First-principles data

Task: estimate the LAK ΔSCF on r2SCAN geometries result for a Hf atom (bonded to 1 H at 2.00 Å and 6 O at 2.06 to 2.48 Å; bonded to the added H; 2.7 Å into the orthorhombic Hf0.5Zr0.5O2 from the electrode's outer plane that the polarization points away from) at interstitial H (1.8 Å into the orthorhombic Hf0.5Zr0.5O2 from the electrode's outer plane that the polarization points away from) in a stack of orthorhombic Hf0.5Zr0.5O2 between TiN(111) electrodes (remark: atoms' shifts narrowly missed their lab check; one small model of the interface; the stack's own moments are left out; a final state screened by an electron from the metal, up to 1 eV under the poorly screened one; the oxide's binding energies are probably too high).
Answer: Hf 4f binding-energy shift from gaseous HfF₄ (Fermi-level reference for the solid, vacuum-level reference for the gas) -8.72 eV